formula & case & functional & remark & result \\
\hline
amorphous 1:4:1 indium-gallium-zinc oxide & H atom (neighbours Ga at 1.62 Å (which has 3 O), Ga at 1.81 Å (4 O); nearest O at 2.55 and 2.64 Å; H at 2.25 Å) at an O vacancy holding two H (charge +1; as two H on metals; the missing O was bonded to 3 Ga and 1 Zn; nearest metals Ga at 1.8 Å, Ga at 2.0 Å, Ga at 2.4 Å, Zn at 2.5 Å and Ga at 3.5 Å) & LAK on r2SCAN geometries & a learned potential made the glass; the structure isn't a minimum in HSE06; this form is never the stable one in HSE06 & s-projected atomic spin population (PAW sphere) 0.007 electrons \\
amorphous 1:3:2 indium-gallium-zinc oxide & H atom (neighbours Ga at 1.55 Å (which has 3 O); nearest O at 2.58 and 2.84 Å) at an O vacancy holding one H (charge 0; as H on metal; the missing O was bonded to 3 Ga; nearest metals Ga at 1.7 Å, Ga at 2.0 Å, Ga at 2.1 Å, Ga at 3.4 Å and Ga at 3.6 Å) & LAK on r2SCAN geometries & a learned potential made the glass; this form is never the stable one in HSE06 & s-projected atomic spin population (PAW sphere) 0.014 electrons \\
amorphous InGaZnO$_{4}$ quenched at 270 K/ps & O atom (neighbours Ga at 1.86 Å (which has 4 O), In at 2.14 Å (4 O), In at 2.14 Å (5 O); 2.61 Å from the defect) at an O vacancy (charge +1; the missing O was bonded to 2 In, 1 Ga and 1 Zn; nearest metals Ga at 1.9 Å, Zn at 2.0 Å, In at 2.2 Å, In at 2.3 Å and Ga at 3.7 Å) & LAK on r2SCAN geometries & a learned potential made the glass; it may ionize in a larger cell; this form is never the stable one in HSE06 & s-projected atomic spin population (PAW sphere) 0.013 electrons; p contribution to the atom's net spin in its projector augmented-wave (PAW) sphere 0.025 electrons \\
amorphous 2:1:1 indium-gallium-zinc oxide & Zn atom (neighbours O at 1.92, 1.99, 2.02 and 2.19 Å; nearest metal Zn at 2.88 Å; 1.98 Å from the defect) at an O vacancy (charge +1; the missing O was bonded to 2 In and 2 Zn; nearest metals Zn at 1.9 Å, Zn at 2.0 Å, In at 2.4 Å, In at 2.5 Å and Ga at 3.3 Å) & r²SCAN & a learned potential made the glass; it may ionize in a larger cell; this form is never the stable one in HSE06 & s-projected atomic spin population (PAW sphere) 0.015 electrons; p contribution to the atom's net spin in its projector augmented-wave (PAW) sphere 0.011 electrons; atomic d spin population ρ$_{d}$ within the PAW radius 0.006 electrons \\
amorphous Ga-Zn-O with Ga:Zn = 1:2 & Zn atom (neighbours O at 2.00, 2.00, 2.02 and 2.36 Å; nearest metal Zn at 2.73 Å; 2.25 Å from the defect) with the most spin in its sphere at an O vacancy (charge +1; the missing O was bonded to 4 Zn; nearest metals Zn at 1.8 Å, Zn at 2.2 Å, Zn at 2.2 Å, Zn at 2.5 Å and Zn at 3.3 Å) & r²SCAN & a learned potential made the glass; it may ionize in a larger cell; this form is never the stable one in HSE06 & s-projected atomic spin population (PAW sphere) 0.043 electrons; p contribution to the atom's net spin in its projector augmented-wave (PAW) sphere 0.023 electrons; atomic d spin population ρ$_{d}$ within the PAW radius 0.011 electrons \\
amorphous 1:1:4 indium-gallium-zinc oxide & H atom (neighbours Zn at 1.76 Å (which has 4 O), Zn at 1.88 Å (5 O); nearest O at 2.26 and 2.57 Å) at interstitial H (charge 0; as H on metal; nearest metals Zn at 1.8 Å, Zn at 1.9 Å, Zn at 2.9 Å, Zn at 2.9 Å and Ga at 3.2 Å) & LAK on r2SCAN geometries & a learned potential made the glass; this form is never the stable one in HSE06 & s-projected atomic spin population (PAW sphere) 0.208 electrons \\
amorphous In-Zn-O with In:Zn = 1:1 & Zn atom (neighbours O at 1.94, 1.99, 2.07 and 2.21 Å; H at 1.78 Å; nearest metal In at 3.05 Å; 1.78 Å from the defect) at interstitial H (charge 0; as H on metal; nearest metals Zn at 1.7 Å, Zn at 1.8 Å, In at 2.4 Å, Zn at 3.2 Å and In at 3.3 Å) & HSE06 on r2SCAN geometries & a learned potential made the glass; the structure isn't a minimum in HSE06; this form is never the stable one in HSE06 & s-projected atomic spin population (PAW sphere) -0.012 electrons; p contribution to the atom's net spin in its projector augmented-wave (PAW) sphere 0.009 electrons; atomic d spin population ρ$_{d}$ within the PAW radius 0.052 electrons \\
amorphous Ga-Zn oxide (Ga:Zn = 5:1) & Zn atom (neighbours O at 1.91, 1.91, 1.95 and 2.48 Å; nearest metal Ga at 3.02 Å; 4.51 Å from the defect) at an O vacancy (charge +1; the missing O was bonded to 3 Ga; nearest metals Ga at 1.7 Å, Ga at 1.8 Å, Ga at 2.3 Å, Ga at 3.4 Å and Ga at 3.4 Å) & HSE06 on r2SCAN geometries & a learned potential made the glass; this form is never the stable one in HSE06 & s-projected atomic spin population (PAW sphere) 0.003 electrons; p contribution to the atom's net spin in its projector augmented-wave (PAW) sphere 0.002 electrons; atomic d spin population ρ$_{d}$ within the PAW radius 0.002 electrons \\
amorphous 1:2:1 indium-gallium-zinc oxide & Ga atom (neighbours O at 1.86, 1.91, 1.91, 2.03 and 2.20 Å; nearest metal Zn at 2.87 Å; 2.96 Å from the defect) at interstitial H (charge 0; as H on metal; nearest metals Zn at 1.9 Å, Ga at 2.7 Å, Ga at 3.0 Å, Ga at 3.2 Å and Zn at 3.4 Å) & r²SCAN & a learned potential made the glass; the structure isn't a minimum in HSE06; this form is never the stable one in HSE06 & s-projected atomic spin population (PAW sphere) -0.001 electrons; p contribution to the atom's net spin in its projector augmented-wave (PAW) sphere -0.002 electrons; atomic d spin population ρ$_{d}$ within the PAW radius 0.000 electrons \\
amorphous Ga2O3 & Ga atom (neighbours O at 1.80, 1.83, 1.85 and 1.90 Å; nearest metal Ga at 2.78 Å; 4.29 Å from the defect) at an O vacancy (charge +1; the missing O was bonded to 2 Ga; nearest metals Ga at 1.9 Å, Ga at 2.9 Å, Ga at 3.1 Å, Ga at 3.4 Å and Ga at 3.5 Å) & LAK on r2SCAN geometries & a learned potential made the glass; this form is never the stable one in HSE06 & s-projected atomic spin population (PAW sphere) 0.001 electrons; p contribution to the atom's net spin in its projector augmented-wave (PAW) sphere 0.001 electrons; atomic d spin population ρ$_{d}$ within the PAW radius 0.000 electrons \\
amorphous In-Zn-O with In:Zn = 1:2 & In atom (neighbours O at 2.09, 2.13, 2.16, 2.20 and 2.21 Å; nearest metal Zn at 3.14 Å; 2.42 Å from the defect) at an O vacancy (charge +1; the missing O was bonded to 3 In and 2 Zn; nearest metals Zn at 1.8 Å, In at 2.2 Å, In at 2.4 Å, Zn at 2.5 Å and In at 2.7 Å) & HSE06 on r2SCAN geometries & a learned potential made the glass; it may ionize in a larger cell; this form is never the stable one in HSE06 & s-projected atomic spin population (PAW sphere) 0.004 electrons; p contribution to the atom's net spin in its projector augmented-wave (PAW) sphere 0.001 electrons; atomic d spin population ρ$_{d}$ within the PAW radius 0.002 electrons \\
amorphous Ga-Zn-O with Ga:Zn = 1:1 & O atom (neighbours Zn at 1.89 Å (which has 3 O), Zn at 1.95 Å (4 O), Zn at 1.96 Å (4 O), Zn at 2.06 Å (4 O); 2.47 Å from the defect) at interstitial H (charge 0; as H on metal; nearest metals Zn at 1.8 Å, Zn at 1.9 Å, Zn at 2.2 Å, Zn at 2.6 Å and Zn at 2.8 Å) & LAK on r2SCAN geometries & a learned potential made the glass; the structure isn't a minimum in HSE06; this form is never the stable one in HSE06 & s-projected atomic spin population (PAW sphere) 0.003 electrons; p contribution to the atom's net spin in its projector augmented-wave (PAW) sphere 0.122 electrons \\
amorphous 2:3:1 indium-gallium-zinc oxide & Ga atom (neighbours O at 1.84, 1.86, 1.94 and 1.96 Å; nearest metal In at 2.99 Å; 2.01 Å from the defect) at an O vacancy (charge +1; the missing O was bonded to 1 In and 2 Ga; nearest metals Ga at 1.8 Å, Ga at 2.0 Å, In at 2.3 Å, Ga at 3.4 Å and Zn at 3.6 Å) & HSE06 on r2SCAN geometries & a learned potential made the glass; this form is never the stable one in HSE06 & s-projected atomic spin population (PAW sphere) 0.010 electrons; p contribution to the atom's net spin in its projector augmented-wave (PAW) sphere 0.017 electrons; atomic d spin population ρ$_{d}$ within the PAW radius 0.009 electrons \\
amorphous 2:1:2 indium-gallium-zinc oxide & Zn atom (neighbours O at 1.84, 1.87 and 2.16 Å; nearest metal Zn at 2.81 Å; 2.08 Å from the defect) at an O vacancy (charge +1; the missing O was bonded to 1 In and 3 Zn; nearest metals Zn at 1.5 Å, Zn at 2.1 Å, In at 2.5 Å, Zn at 3.5 Å and Ga at 3.6 Å) & HSE06 on r2SCAN geometries & a learned potential made the glass; it may ionize in a larger cell; this form is never the stable one in HSE06 & s-projected atomic spin population (PAW sphere) 0.018 electrons; p contribution to the atom's net spin in its projector augmented-wave (PAW) sphere 0.029 electrons; atomic d spin population ρ$_{d}$ within the PAW radius 0.015 electrons \\
amorphous In-Ga-O with In:Ga = 1:5 & In atom (neighbours O at 2.07, 2.10, 2.14 and 2.18 Å; nearest metal Ga at 2.90 Å; 3.94 Å from the defect) with the most spin in its sphere at an O vacancy holding one H (charge 0; as H on metal; the missing O was bonded to 1 In and 2 Ga; nearest metals Ga at 1.8 Å, In at 2.1 Å, Ga at 2.7 Å, Ga at 3.5 Å and Ga at 3.6 Å) & r²SCAN & a learned potential made the glass; it may ionize in a larger cell; this form is never the stable one in HSE06 & s-projected atomic spin population (PAW sphere) 0.150 electrons; p contribution to the atom's net spin in its projector augmented-wave (PAW) sphere 0.050 electrons; atomic d spin population ρ$_{d}$ within the PAW radius 0.003 electrons \\
amorphous 1:1:2 indium-gallium-zinc oxide & H atom (neighbours Ga at 1.66 Å (which has 3 O), Zn at 1.70 Å (3 O); nearest O at 2.67 and 2.81 Å) at an O vacancy holding one H (charge 0; as H on metal; the missing O was bonded to 1 Ga and 2 Zn; nearest metals Ga at 1.8 Å, Zn at 2.1 Å, Zn at 2.7 Å, Zn at 2.8 Å and Zn at 3.7 Å) & HSE06 on r2SCAN geometries & a learned potential made the glass; it may ionize in a larger cell; this form is never the stable one in HSE06 & s-projected atomic spin population (PAW sphere) 0.003 electrons \\
amorphous 2:1:3 indium-gallium-zinc oxide & O atom (neighbours Ga at 1.83 Å (which has 3 O), Zn at 2.00 Å (5 O), Ga at 2.10 Å (5 O), Zn at 2.15 Å (5 O); 3.43 Å from the defect) at an O vacancy (charge +1; the missing O was bonded to 1 In, 1 Ga and 1 Zn; nearest metals Ga at 2.0 Å, Zn at 2.2 Å, In at 2.3 Å, In at 2.9 Å and Zn at 3.2 Å) & r²SCAN & a learned potential made the glass; this form is never the stable one in HSE06 & s-projected atomic spin population (PAW sphere) 0.002 electrons; p contribution to the atom's net spin in its projector augmented-wave (PAW) sphere 0.049 electrons \\
amorphous 5:1:3 indium-gallium-zinc oxide & In atom (neighbours O at 2.14, 2.14, 2.15 and 2.16 Å; nearest metal In at 3.15 Å; 1.99 Å from the defect) with the most spin in its sphere at an O vacancy (charge +1; the missing O was bonded to 4 In; nearest metals In at 2.0 Å, In at 2.3 Å, In at 2.4 Å, In at 2.6 Å and In at 3.7 Å) & HSE06 on r2SCAN geometries & a learned potential made the glass; it may ionize in a larger cell; this form is never the stable one in HSE06 & s-projected atomic spin population (PAW sphere) 0.127 electrons; p contribution to the atom's net spin in its projector augmented-wave (PAW) sphere 0.089 electrons; atomic d spin population ρ$_{d}$ within the PAW radius 0.005 electrons \\
amorphous 5:1:6 indium-gallium-zinc oxide & Ga atom (neighbours O at 1.80, 1.85, 1.91 and 1.93 Å; nearest metal In at 3.02 Å; 1.91 Å from the defect) at an O vacancy (charge +1; the missing O was bonded to 1 In, 1 Ga and 2 Zn; nearest metals Ga at 1.9 Å, In at 2.0 Å, Zn at 2.0 Å, Zn at 2.8 Å and Zn at 2.9 Å) & HSE06 on r2SCAN geometries & a learned potential made the glass; it may ionize in a larger cell; this form is never the stable one in HSE06 & s-projected atomic spin population (PAW sphere) 0.007 electrons; p contribution to the atom's net spin in its projector augmented-wave (PAW) sphere 0.016 electrons; atomic d spin population ρ$_{d}$ within the PAW radius 0.010 electrons \\
amorphous In-Zn-O with In:Zn = 1:3 & In atom (neighbours O at 2.13, 2.17, 2.18, 2.19 and 2.24 Å; nearest metal Zn at 3.06 Å; 4.44 Å from the defect) at an O vacancy (charge +1; the missing O was bonded to 1 In and 3 Zn; nearest metals In at 1.9 Å, Zn at 2.0 Å, Zn at 2.1 Å, Zn at 2.3 Å and Zn at 3.4 Å) & HSE06 on r2SCAN geometries & a learned potential made the glass; it may ionize in a larger cell; this form is never the stable one in HSE06 & s-projected atomic spin population (PAW sphere) 0.003 electrons; p contribution to the atom's net spin in its projector augmented-wave (PAW) sphere 0.001 electrons; atomic d spin population ρ$_{d}$ within the PAW radius 0.000 electrons \\
amorphous In-Ga oxide (In:Ga = 2:1) & In atom (neighbours O at 2.06, 2.08, 2.15, 2.21, 2.25 and 2.57 Å; nearest metal In at 3.11 Å; 5.37 Å from the defect) at an O vacancy (charge +1; the missing O was bonded to 3 In and 1 Ga; nearest metals In at 1.9 Å, In at 2.1 Å, Ga at 2.2 Å, In at 2.7 Å and Ga at 3.3 Å) & HSE06 on r2SCAN geometries & a learned potential made the glass; this form is never the stable one in HSE06 & s-projected atomic spin population (PAW sphere) 0.002 electrons; p contribution to the atom's net spin in its projector augmented-wave (PAW) sphere 0.001 electrons; atomic d spin population ρ$_{d}$ within the PAW radius 0.001 electrons \\
amorphous In-Zn-O with In:Zn = 5:1 & Zn atom (neighbours O at 1.92, 1.93 and 1.95 Å; nearest metal In at 2.92 Å; 2.06 Å from the defect) at an O vacancy (charge +1; the missing O was bonded to 1 In and 2 Zn; nearest metals In at 1.7 Å, Zn at 2.1 Å, Zn at 2.7 Å, In at 3.6 Å and In at 3.6 Å) & LAK on r2SCAN geometries & a learned potential made the glass; this form is never the stable one in HSE06 & s-projected atomic spin population (PAW sphere) 0.006 electrons; p contribution to the atom's net spin in its projector augmented-wave (PAW) sphere 0.025 electrons; atomic d spin population ρ$_{d}$ within the PAW radius 0.020 electrons \\
amorphous In-Ga-Zn oxide (In:Ga:Zn = 1:3:6) & O atom (neighbours Ga at 1.85 Å (which has 3 O), Zn at 2.02 Å (4 O), In at 2.18 Å (6 O); 3.07 Å from the defect) at an O vacancy (charge +1; the missing O was bonded to 1 In, 1 Ga and 2 Zn; nearest metals Ga at 1.9 Å, Zn at 2.0 Å, Zn at 2.3 Å, In at 2.8 Å and Ga at 3.5 Å) & LAK on r2SCAN geometries & a learned potential made the glass; this form is never the stable one in HSE06 & s-projected atomic spin population (PAW sphere) 0.005 electrons; p contribution to the atom's net spin in its projector augmented-wave (PAW) sphere 0.087 electrons \\
amorphous 2:2:1 indium-gallium-zinc oxide & Ga atom (neighbours O at 1.85, 1.86, 1.86 and 1.90 Å; nearest metal In at 2.82 Å; 2.33 Å from the defect) at interstitial H (charge 0; as H on metal; nearest metals In at 2.3 Å, Ga at 2.3 Å, In at 2.4 Å, Ga at 2.4 Å and Ga at 2.9 Å) & r²SCAN & a learned potential made the glass; this form is never the stable one in HSE06 & s-projected atomic spin population (PAW sphere) -0.004 electrons; p contribution to the atom's net spin in its projector augmented-wave (PAW) sphere -0.005 electrons; atomic d spin population ρ$_{d}$ within the PAW radius 0.002 electrons \\
amorphous In-Ga-O with In:Ga = 1:1 & Ga atom (neighbours O at 1.83, 1.84, 1.86 and 1.88 Å; nearest metal In at 2.99 Å; 5.71 Å from the defect) at interstitial H (charge 0; as a hydroxyl; nearest metals Ga at 2.4 Å, Ga at 2.6 Å, In at 2.7 Å, In at 2.8 Å and Ga at 2.8 Å) & HSE06 on r2SCAN geometries & a learned potential made the glass; this form is never the stable one in HSE06 & s-projected atomic spin population (PAW sphere) 0.002 electrons; p contribution to the atom's net spin in its projector augmented-wave (PAW) sphere 0.003 electrons; atomic d spin population ρ$_{d}$ within the PAW radius 0.001 electrons \\
amorphous In-Zn-O with In:Zn = 1:5 & In atom (neighbours O at 2.13, 2.14, 2.15, 2.16 and 2.18 Å; nearest metal Zn at 2.92 Å; 4.47 Å from the defect) at interstitial H (charge 0; as H on metal; nearest metals Zn at 1.8 Å, In at 2.0 Å, Zn at 2.8 Å, Zn at 2.9 Å and Zn at 3.0 Å) & HSE06 on r2SCAN geometries & a learned potential made the glass; the structure isn't a minimum in HSE06; this form is never the stable one in HSE06 & s-projected atomic spin population (PAW sphere) -0.001 electrons; p contribution to the atom's net spin in its projector augmented-wave (PAW) sphere 0.001 electrons; atomic d spin population ρ$_{d}$ within the PAW radius 0.000 electrons \\
amorphous In-Ga-O with In:Ga = 3:1 & In atom (neighbours O at 2.04, 2.10, 2.16, 2.22 and 2.34 Å; nearest metal Ga at 3.16 Å; 2.38 Å from the defect) at an O vacancy (charge +1; the missing O was bonded to 3 In and 1 Ga; nearest metals Ga at 1.8 Å, In at 2.3 Å, In at 2.4 Å, In at 3.2 Å and In at 3.7 Å) & LAK on r2SCAN geometries & a learned potential made the glass; it may ionize in a larger cell; this form is never the stable one in HSE06 & s-projected atomic spin population (PAW sphere) 0.008 electrons; p contribution to the atom's net spin in its projector augmented-wave (PAW) sphere 0.003 electrons; atomic d spin population ρ$_{d}$ within the PAW radius 0.003 electrons \\
amorphous In-Zn-O with In:Zn = 2:1 & O atom (neighbours In at 2.15 Å (which has 4 O), In at 2.17 Å (6 O), In at 2.17 Å (5 O), In at 2.22 Å (5 O); 3.5 Å from the defect) at an O vacancy (charge +1; the missing O was bonded to 2 In and 1 Zn; nearest metals Zn at 2.0 Å, In at 2.0 Å, In at 2.0 Å, In at 3.6 Å and Zn at 3.6 Å) & r²SCAN & a learned potential made the glass; the structure isn't a minimum in HSE06; it may ionize in a larger cell; this form is never the stable one in HSE06 & s-projected atomic spin population (PAW sphere) 0.004 electrons; p contribution to the atom's net spin in its projector augmented-wave (PAW) sphere 0.043 electrons \\
amorphous 3:1:2 indium-gallium-zinc oxide & O atom (neighbours In at 2.05 Å (which has 4 O), In at 2.13 Å (6 O), In at 2.16 Å (5 O); 2.76 Å from the defect) at an O vacancy (charge +1; the missing O was bonded to 2 In and 1 Ga; nearest metals In at 1.9 Å, In at 2.1 Å, Ga at 2.3 Å, In at 3.3 Å and In at 3.7 Å) & LAK on r2SCAN geometries & a learned potential made the glass; it may ionize in a larger cell; this form is never the stable one in HSE06 & s-projected atomic spin population (PAW sphere) 0.005 electrons; p contribution to the atom's net spin in its projector augmented-wave (PAW) sphere 0.056 electrons \\
amorphous 3:1:1 indium-gallium-zinc oxide & O atom (neighbours Zn at 1.97 Å (which has 4 O), In at 2.17 Å (6 O), In at 2.18 Å (6 O), In at 2.25 Å (6 O); 2.49 Å from the defect) with the most spin in its sphere at interstitial H (charge 0; as H on metal; nearest metals Zn at 1.7 Å, In at 1.9 Å, In at 3.4 Å, In at 3.5 Å and Zn at 3.6 Å) & LAK on r2SCAN geometries & a learned potential made the glass; the structure isn't a minimum in HSE06; this form is never the stable one in HSE06 & s-projected atomic spin population (PAW sphere) 0.006 electrons; p contribution to the atom's net spin in its projector augmented-wave (PAW) sphere 0.204 electrons \\
amorphous 3:2:1 indium-gallium-zinc oxide & H atom (neighbours In at 2.02 Å (which has 5 O), In at 2.16 Å (5 O), In at 2.32 Å (4 O); nearest O at 2.53 and 2.81 Å) at an O vacancy holding one H (charge 0; as H on metal; the missing O was bonded to 3 In; nearest metals In at 2.0 Å, In at 2.3 Å, In at 2.5 Å, In at 3.0 Å and In at 3.5 Å) & LAK on r2SCAN geometries & a learned potential made the glass; it may ionize in a larger cell; this form is never the stable one in HSE06 & s-projected atomic spin population (PAW sphere) 0.023 electrons \\